Computed values

Within r²SCAN, an O vacancy with added H near the interface of amorphous Al2O3 on amorphous SiO2 (0.6 Å into the amorphous Al2O3 from interface 1) (remark: one site in one model; a metastable level in HSE06; the passivant doesn't stay bonded at the defect; includes a wider rearrangement of the stack; an unsure charge correction; its depth differs with its charge; the same calculation in HSE06 missed its lab check) is found to have a (+3/+2) charge transition level above the VBM of amorphous Al2O3 of 3.26 eV.